Computed values

According to transition-state theory on optB88-vdW//r2SCAN+rVV10, bis(ethylbenzene)molybdenum adsorbed on β-Si₃N₄(0001) surface terminated with 6.0 OH nm⁻² and 6.0 NH nm⁻² (10 Pa gas pressure, 1.50 nm² cell) (remark: not checked against measurements; the slab has a lower form) has a log10 of the fractional coverage of physisorbed or chemisorbed intact molecules in equilibrium with the gas at 250 °C, not counting reactions of -4.7. At the transition-state theory on r2SCAN+rVV10 level, MoO2Cl2 adsorbed on a full inhibitor layer of butylsilane (bound by SiH3(nBu) → SiC4H11* + ½ H2; 5.6 per nm²) on clean (100)-oriented TiN surface (10 Pa gas pressure, 1.78 nm² cell) (remark: not checked against measurements; it binds more strongly between the inhibitors; with estimated vibrations) shows a log10 of the fractional coverage of physisorbed or chemisorbed intact molecules in equilibrium with the gas at 400 °C, not counting reactions of -11.1. At the transition-state theory on r2SCAN+rVV10 level, HfI4 adsorbed on a full inhibitor layer of (dimethylamino)trimethylsilane (bound by SiMe3(NMe2) + H* → SiC3H9* + C2H7N; 2.5 per nm²) on amorphous HfO2 with 6.7 OH per nm² (1.19 nm² cell, gas at 10 Pa) (remark: not checked against measurements; one patch of a glass that a learned potential made; with estimated vibrations) shows a log10 of the fractional coverage of physisorbed or chemisorbed intact molecules in equilibrium with the gas at 250 °C, not counting reactions of -5.2. According to transition-state theory on optB88-vdW//r2SCAN+rVV10, bis(ethylcyclopentadienyl)ruthenium adsorbed on a full inhibitor layer of FC6H4NH2 (bound by FC6H4NH2 → C6H5NF* + ½ H2; 2.5 per nm²), less one molecule per cell, on bare Ru(0001) (1.57 nm² cell, gas at 10 Pa) (remark: not checked against measurements; with estimated vibrations) has a log10 of the fractional coverage of physisorbed or chemisorbed intact molecules in equilibrium with the gas at 250 °C, not counting reactions of -3.9. According to transition-state theory on rev-vdW-DF2//r2SCAN+rVV10, tris(acetylacetonato)ruthenium adsorbed on a-Al₂O₃ (7.2 OH/nm²) (10 Pa gas pressure, 2.22 nm² cell) (remark: not checked against measurements; a lower, reacted state exists; one patch of a glass that a learned potential made; the slab has a lower form) has a log10 of the fractional coverage of physisorbed or chemisorbed intact molecules in equilibrium with the gas at 250 °C, not counting reactions of -4.9. At the transition-state theory on r2SCAN+rVV10 level, MoCl5 adsorbed on a full inhibitor layer of (dimethylamino)trimethylsilane (bound by SiMe3(NMe2) + H* → SiC3H9* + C2H7N; 2.5 per nm²), less one molecule per cell, on α-cristobalite SiO2(101) with 4.9 single silanols per nm² (1.63 nm² cell, gas at 10 Pa) (remark: not checked against measurements; with estimated vibrations) shows a log10 of the fractional coverage of physisorbed or chemisorbed intact molecules in equilibrium with the gas at 400 °C, not counting reactions of -7.8. According to transition-state theory on r2SCAN+rVV10, W(CO)6 adsorbed on a full inhibitor layer of (dimethylamino)trimethylsilane (bound by SiMe3(NMe2) → SiC5H14N* + ½ H2; 2.0 per nm²) on clean W(110) surface (10 Pa gas pressure, 1.48 nm² cell) (remark: not checked against measurements; with estimated vibrations) has a log10 of the fractional coverage of physisorbed or chemisorbed intact molecules in equilibrium with the gas at 250 °C, not counting reactions of -8.9. According to transition-state theory on optB88-vdW//r2SCAN+rVV10, MoO2Cl2 adsorbed on a full inhibitor layer of (dimethylamino)dimethyl(3,3,3-trifluoropropyl)silane (bound by SiMe2(C2H4CF3)(NMe2) → SiC7H15NF3* + ½ H2; 2.0 per nm²), less one molecule per cell, on clean Mo(110) surface (10 Pa gas pressure, 1.54 nm² cell) (remark: not checked against measurements; with estimated vibrations) has a log10 of the fractional coverage of physisorbed or chemisorbed intact molecules in equilibrium with the gas at 400 °C, not counting reactions of 0.0. At the transition-state theory on r2SCAN+rVV10 level, dicarbonyl(cyclopentadienyl)cobalt adsorbed on a full inhibitor layer of acetic acid (bound by AcOH → C2H3O2* + ½ H2; 6.7 per nm²) on clean Cu(111) surface (10 Pa gas pressure, 1.48 nm² cell) (remark: not checked against measurements; with estimated vibrations) shows a log10 of the fractional coverage of physisorbed or chemisorbed intact molecules in equilibrium with the gas at 250 °C, not counting reactions of -9.7. According to transition-state theory on HSE06-D3(BJ)//r2SCAN+rVV10, H2 adsorbed on amorphous Ta2O5 with 4.7 OH per nm², carrying the product of Ru(chd)(CO)3 → Ru(chd)(CO)2* + CO (1.27 nm² cell, gas at 10 Pa) (remark: not checked against measurements; one patch of a glass that a learned potential made; the precursor's own reaction is doubtful; the slab has a lower form) has a log10 of the fractional coverage of physisorbed or chemisorbed intact molecules in equilibrium with the gas at 250 °C, not counting reactions of -7.2. According to transition-state theory on optB88-vdW//r2SCAN+rVV10, bis(dimethylamino)dimethylsilane adsorbed on bare cubic TaN(100), distorted (1.54 nm² cell, gas at 10 Pa) (remark: not checked against measurements; a structure isn't fully relaxed; its electronic state is in doubt; the ideal slab's distortion is peculiar to this cell) has a log10 of the fractional coverage of physisorbed or chemisorbed intact molecules in equilibrium with the gas at 250 °C, not counting reactions of 0.0. According to transition-state theory on optB88-vdW//r2SCAN+rVV10, tricarbonyl(trimethylenemethane)ruthenium adsorbed on Si(100)-(2×1), with one Cl on each dimer atom (1.18 nm² cell, gas at 10 Pa) (remark: not checked against measurements) has a log10 of the fractional coverage of physisorbed or chemisorbed intact molecules in equilibrium with the gas at 250 °C, not counting reactions of -9.1. According to transition-state theory on r2SCAN+rVV10, MoCl5 adsorbed on a full inhibitor layer of butanethiol (bound by BuSH + OH* → C4H9S* + H2O; 3.8 per nm²) on disordered RuO2 layer on Ru(0001), with 3.8 OH per nm² (a model of ruthenium's native oxide) (1.57 nm² cell, gas at 10 Pa) (remark: not checked against measurements; one patch of a glass that a learned potential made; the adsorbed precursor is ionized, so this holds only at about one per cell; with estimated vibrations) has a log10 of the fractional coverage of physisorbed or chemisorbed intact molecules in equilibrium with the gas at 400 °C, not counting reactions of -4.1. According to transition-state theory on HSE06-D3(BJ)//r2SCAN+rVV10, H2 adsorbed on amorphous TiO₂ with 4.1 OH per nm², functionalized through O-H* + Ru(cymene)(chd) → O-Ru(cymene)(chd·H)*, chd = cyclohexadiene (10 Pa gas pressure, 1.46 nm² cell) (remark: not checked against measurements; one patch of a glass that a learned potential made) has a log10 of the fractional coverage of physisorbed or chemisorbed intact molecules in equilibrium with the gas at 250 °C, not counting reactions of -7.6.